compound, theory, result
tetragonal Pd4Se(110)/cubic CaS(100) stack, r2SCAN+rVV10, minimum distance across the interface d_min 2.33 angstrom; interface dipole Δ 1.16 eV
"fcc Ag(111)/cubic GaP(110) stack, fit 3", r2SCAN+rVV10, minimum distance across the interface d_min 2.44 angstrom; interface dipole Δ -0.380 eV
tetragonal CoSn2(110)/fluorite-type HgF2(100) stack, r2SCAN+rVV10, minimum distance across the interface d_min 2.03 angstrom; interface dipole Δ -2.63 eV
bcc Na(111)/hexagonal K3Sb(0001) stack, r2SCAN+rVV10, minimum distance across the interface d_min 3.16 angstrom; interface dipole Δ 1.04 eV
"orthorhombic Hf3AlN(001)/cubic C(100) stack, fit 3", r2SCAN+rVV10, minimum distance across the interface d_min 2.02 angstrom
hexagonal WN(10-10)/cubic RbH(100) stack, r2SCAN+rVV10, minimum distance across the interface d_min 3.13 angstrom; interface dipole Δ 1.50 eV
orthorhombic Ru5Si3(110)/cubic TlBr(110) stack, r2SCAN+rVV10, minimum distance across the interface d_min 2.51 angstrom; interface dipole Δ 0.645 eV
cubic Pd3Sn(110)/cubic BAs(110) stack, r2SCAN+rVV10, minimum distance across the interface d_min 2.11 angstrom; interface dipole Δ -0.742 eV